{"compound": "Ir4Sn3Pb5", "space_group": "P-43m", "method": "LDA (VWN)", "remark": "doubtful: it includes the strain energy of another functional's geometry", "formation energy referenced to the Fm-3m phases of IrSn2 and IrPb2 [meV atom⁻¹]": 18.33}